LiCu3ZrSe4 (P-43m, cubic) by SCAN0 => computed energy band gap 3.62 eV
ZrNiCuSi2 (I-4m2, tetragonal) by HSEsol => average DOS within approximately ±0.4 eV of the Fermi level 0.213 states/eV per atom
MgVO3 (Cmcm, orthorhombic), Sc-on-vanadium substitution (Sc_V), 1 in every 8 substituted by DFT (r2SCAN) (remark: doubtful: the cell's symmetry or starting geometry may have kept it from a lower structure) => substitution energy -1.01 eV
Zr4CoAg (P4/mmm, tetragonal), (110) surface plane, 6.8-Å-thick slab by hybrid DFT (HSE06) => average DOS within approximately ±0.2 eV of the Fermi level 0.598 states/eV per atom, largest local spin magnetic moment μ_spin 1.814 Bohr magnetons
Cu3Au-type NbIr3 by HSE12s => average DOS within approximately ±0.4 eV of the Fermi level 0.248 states/eV per atom
VMoRu (P4/nmm, tetragonal) by hybrid DFT (HSE06) => computed energy band gap 0.00 eV
HfNH (F-43m, cubic), (110) surface plane, 7.0-Å-thick slab by DFT (r2SCAN) => E_vac − E_VBM 4.60 eV
V2WTa2C5 (R3m, rhombohedral) by HISS => average DOS within approximately ±0.4 eV of the Fermi level 0.352 states/eV per atom
BaPt2CuGa4 (R-3m), (10-10) surface, 4.9 Å film by DFT (r2SCAN) => surface energy σ 0.85 J/m^2
Ta2VMo3 (P4/mmm), (101) surface, 9.0 Å film by DFT (r2SCAN) => work function φ 3.75 eV
BaAu11Zn (P-1, triclinic), neutral Au-site vacancy (VAu) (next to 11 Au, 1 Ba and 1 Zn), 26-atom host supercell by DFT-PBEsol => average DOS within approximately ±0.4 eV of the Fermi level 0.273 states/eV per atom
chalcopyrite zinc germanium diarsenide, Bi-on-As substitution (BiAs), 1 in every 16 substituted by TM (remark: doubtful: it includes the strain energy of another functional's geometry) => substitution energy 1.03 eV